Calculated properties

Crystal  System  Method  Remark  Result
a free-standing (101) film of 8 cation layers cut from polar orthorhombic (Pca21) ZrO2  polar axis c, 1×2 cell, with 3 × (F⁻ added on the positive face and O replaced by F on the negative face) per 74 Å² cell  r2SCAN+rVV10  not checked against measurements  mid-film cation–anion polar displacement (in-plane magnitude) 0.280 Å
amorphous phase of In-Ga-Zn-O with 1:1:2 cation stoichiometry  O atom (bonded to 2 Ga and 1 Zn; 3.97 Å from the defect) at interstitial H (charge -1; as H on metal; nearest metals Zn at 1.6 Å, Ga at 1.7 Å, Ga at 3.5 Å, In at 3.5 Å and In at 3.6 Å)  LAK on r2SCAN geometries  such values missed their lab check; a learned potential made the glass; usually not the lowest form at this charge  C_Q(¹⁷O) 4.48 MHz
V_O near the a-HfO₂/a-SiO₂ interface  0.6 Å into the amorphous HfO2 from interface 2, total charge 0, reaction: the O vacancy + H2 → 2 H on its cations  RPBE  one path at one site in one model; not checked against measurements  activation energy of the forward reaction 0.23 eV; activation energy of the reverse reaction 1.73 eV; energy of the final state relative to the initial state -1.50 eV
bare RuAl(110)  ordered monolayer of the thiol C11H24OS (R-SH → RS* + ½ H2, R = 11-hydroxyundecyl), 3.99 molecules per nm², 1 per cell  rev-vdW-DF2  r2SCAN+rVV10's magnetism here may be an artefact  gauche defect count of the molecular tails 0 per cell; mean count of surface attachment bonds 2 per molecule; average adsorbate–substrate bond length d(S–Ru) 2.34 Å
gas-phase oxidative addition Ir(Me-amd)(CO) + H2 → IrH2(Me-amd)(CO)  Me-amd: N,N'-dimethylacetamidinate  ωB97X-D3(BJ)  -  ΔS of reaction at 1 bar and 298 K -121.8 J/(mol K); zero-point energy correction to the reaction enthalpy 17.8 kJ/mol
otherwise H-terminated 3C-SiC(001)-(2×1) surface  reaction CH3Cl(g) → CH3* + Cl* (dissociative adsorption) at the two atoms of one dimer (bare Si and bare Si), 1.52 nm² supercell  r2SCAN+rVV10  this method missed its lab check on barriers  activation barrier relative to the adsorbed state 0.44 eV; transition state energy with respect to the isolated reactants -0.29 eV; reverse reaction barrier 4.35 eV
amorphous In-Ga-Zn oxide (In:Ga:Zn = 1:1:4)  O atom (bonded to 1 In, 2 Ga and 1 Zn; 3.49 Å from the defect) at interstitial H (charge -1; as a hydroxyl; nearest metals Ga at 2.5 Å, Zn at 2.6 Å, Zn at 2.6 Å, Zn at 2.9 Å and Ga at 2.9 Å)  r2SCAN  not checked against measurements; a learned potential made the glass; it may ionize in a larger cell; metals trap two of the electrons, and in HSE06 such forms are almost never as stable as charge +1; without the cell's charged background, about 0.2 eV higher per unit of positive charge; with the core hole its sign may differ  initial-state O 1s core-level shift (CLS) from the mean O binding energy in the defect-free film 0.06 eV; initial-state contribution to the O 1s binding energy shift, referenced to the same atom with no defect present -0.20 eV
hydroxylated α-Al2O3(0001), with 15.3 bridging OH per nm²  reaction O-H* + O-Al(OiPr)2* → (O)2Al(OiPr)* + iPrOH (later ligand exchange; following O-H* + Al(OiPr)3 → O-Al(OiPr)2* + iPrOH; the grafted Al is bonded to one O and two OH of the surface), 1.37 nm² cell  HSE06-D3(BJ)//r2SCAN+rVV10  -  position of the reacted slab's lowest empty electronic state relative to E_vac after release of any product gas -0.92 eV
low-cristobalite SiO₂(101) (single-silanol coverage: 4.9 nm⁻²)  band of the antisymmetric Si-O stretch of O bonded to two Si (one mode per cell) at the reacting site before the step Si-O-H* + HfCl4 → Si-O-HfCl3* + HCl (earlier: SiCl4 binds at O-H and loses Cl as HCl, then H2O replaces the grafted group's Cl with OH, releasing HCl (three times)), 1.6 nm² surface cell  r2SCAN+rVV10  such values missed their lab check in r2SCAN+rVV10  harmonic frequency 1194 1/cm; harmonic wavenumber after deuteration (H → D) 1194 1/cm
surface reaction Ir(acac)3(ads) → Ir(acac)2(ads) + acac(ads) on Ir(111) at an initial Al coverage of 11.2 nm⁻²  1.61 nm² cell, acac: acetylacetonate  rev-vdW-DF2  the surface itself rearranges; the layer rearranges into a higher form than its reference, and a lower one may exist; the search may have missed a lower arrangement of the layer; DFT didn't follow the whole path  TS Ir···O distance (bond cleavage) 2.12 Å; magnitude of the imaginary vibrational wavenumber at the saddle point, slab kept rigid 168 1/cm; q_ads(TS), net Bader charge -5.12 e; zero-point energy contribution to the forward activation barrier -0.05 eV
stack of α-In2Se3 (fourfold side up), α-In2Se3 (fourfold side down) and α-In2Se3 (fourfold side down) (bottom to top) in AcBbA CaAbC BcCaB stacking  stacking order: bottom → top, anions: uppercase  LDA  not checked against measurements  cell parameter a (kept at the isolated-layer value) 3.982 Å
amorphous In-Zn-O with In:Zn = 5:1  In atom (bonded to 5 O; to 6 O without the defect; 2.80 Å from the defect) at an O vacancy holding one H (charge -1; as H on metal; the missing O was bonded to 4 In; nearest metals In at 1.9 Å, In at 2.0 Å, In at 2.3 Å, In at 2.9 Å and Zn at 3.7 Å)  r2SCAN  such values missed their lab check, which had only other elements; a learned potential made the glass; it may ionize in a larger cell; metals trap two of the electrons, and in HSE06 such forms are almost never as stable as charge +1  quadrupole coupling constant C_Q of ¹¹⁵In 222 MHz; quadrupolar asymmetry parameter η_Q 0.50
an α-In2Se3-type monolayer of AlGaTe3 (Te-Al-Te-Ga-Te from the bottom)  the polar form is the one with its fourfold metal below, in a form with sixfold metals and the middle anion centred (AbCaB), on the polar form's lattice  LDA  not checked against measurements; rough, as the gap is nearly or fully closed; the gap closes away from the polar form, so it's sensitive to the k-mesh; the polar form is unstable  relative energy with respect to the polar structure -8.50 meV per 5-atom cell
Al-P bond breaking by HCl(aq) in AlP modeled as an AlCl₂(H₂O)-PH₂ cluster  3 extra explicit H2O, [preassociated etchant] = 1 M, via initial coordination of the entering group to the metal  ωB97M-V/C-PCM//B3LYP-D4  this method missed its lab check; the change with temperature is unreliable; the metal has fewer neighbors than in many solids, so may react far more easily than its film; the metal may hold too few waters; ωB97M-V's barriers on metals are below measured ones  log10(k_Eyring/s⁻¹) per bond at 80 °C with 1 mol/L pre-associated etchant 4.7
hydroxylated m-HfO₂(1̄11) surface bearing 2.3 terminal and 2.3 bridging OH plus 2.3 H₂O per nm²  reaction O-H* + Sn(NMe2)4 → O-Sn(NMe2)3* + HNMe2 (first ligand exchange), 1.31 nm² supercell  HSE06-D3(BJ)//r2SCAN+rVV10  r2SCAN+rVV10 missed its lab check on barriers; a barrierless path may exist; the path ends above the lowest product, and the step's own rise may be far lower  effective energy barrier including the desorption step (largest climb from any state to any later state) 1.02 eV
out-diffusion of O at the CsCl-type RuSi(110) surface terminated by both Ru and Si  9.6 O/nm² adlayer (7 per cell), initial state: weakest-bound atom at its most stable site up to 2.15 Å deep, final state: at its most stable surface site, others adsorbed throughout  r2SCAN+rVV10 on rescaled rev-vdW-DF2 geometries  not checked against measurements; the layer reconstructs the surface, and other reconstructions may be lower; a whole plane shifted sideways, so it may depend on the slab's size; metastable, as a structure with another adatom moved lies lower; the saddle leads to a state with another adatom moved; not the effective barrier, as the route passes a lower minimum that would trap the atom  saddle-point energy relative to the initial site, ZPE not included 0.33 eV